Calculated properties

Calculations on NiPd5Si3 (space group Amm2) with MACE-MPA-0 (machine-learned potential) yield a bulk modulus of 165 GPa.
With PET-MAD-S 1.6+D3(BJ) (machine-learned potential), we obtain for SnMgAt$_4$ (space group C2/m, No. 12) a bulk modulus of 12 GPa.